DFT results

With HSE06, we obtain for LiSr2IrO6 (space group I4/m) a ΔE$_{f}$ of -1.76 eV per atom.
Calculations on MgSc6C2O6 (space group Fmmm) with r2SCAN yield a ΔE$_{f}$ of -2.78 eV per atom.
Calculations on K$_{3}$Mo$_{2}$O$_{8}$ (space group C2/c) with r2SCAN+U yield a ΔE$_{f}$ of -2.01 eV per atom.
Calculations on HgO$_{6}$TeTi (space group P312) with r2SCAN yield a ΔE$_{f}$ of -1.66 eV per atom.
Calculations on NPW (space group Pnma) with HSE06 yield a ΔE$_{f}$ of -0.36 eV per atom.
Calculations on rutile MgF2 (space group P42/mnm) with r2SCAN yield a ΔE$_{f}$ of -3.83 eV per atom. In experiments on MgF2 (P42/mnm), the formation enthalpy is -1124.2 kJ/mol (sellaite, 298.15 K).
Calculations on Ge$_{2}$N$_{3}$Ti$_{4}$ (space group R$\bar{3}$m) with r2SCAN yield a ΔE$_{f}$ of -1.35 eV per atom.
Calculations on CaHf$_{2}$O$_{6}$Sr (space group P4$_{2}$/nmc) with r2SCAN+rVV10 yield a ΔE$_{f}$ of -3.71 eV per atom.